Calculated properties

DD-PBE0 on HSE06 geometries predicts that Sn on Al's site in alpha-Al2O3 [R-3c] (charge 0, spin 1/2, about C3 symmetry, nucleus: Al with 6 O at 1.82 to 1.99 Å, 3.19 Å from the atom with the most spin, mean of 3 alike) (remark: this charge is never the stable one; the isotropic part lacks core polarization) has an isotropic ²⁷Al HFCC of -3.15 MHz and a ²⁷Al anisotropic hyperfine constant b (A∥ = a + 2b) of 0.44 MHz.

PBEsol on HSE06 geometries predicts that a Ge-for-N substitution (Ge_N) in 2H-AlN (charge +2, spin 3/2, about C3v symmetry, nucleus: Al with 4 N at 1.86 to 2.11 Å, 1 Ge at 2.44 Å and 3 Al at 2.61 Å, 2.44 Å from the atom with the most spin) (remark: the isotropic part lacks core polarization) has an isotropic ²⁷Al HFCC of -7.67 MHz and a ²⁷Al anisotropic hyperfine constant b (A∥ = a + 2b) of 2.73 MHz.